{"formula": "trigonal ordered W0.5Mo0.5AlN2", "sg": "P3m1, No. 156", "case": "N-site P (PN) (next to 4 Al), 1 in 16", "xc": "PBEsol0", "remark": "doubtful", "calculated max. energy gap near EF [eV]": 0.836, "calculated E_LUMO − E_HOMO [eV]": 0.836}
{"formula": "2H-SiC", "sg": "P63mc", "case": "Br substituting for C, 1 in 36", "xc": "DFT-HSE06", "calculated max. energy gap near EF [eV]": 2.404, "calculated E_LUMO − E_HOMO [eV]": 0.000, "observed": "undoped SiC (2H, P63mc): band gap 3.2 eV"}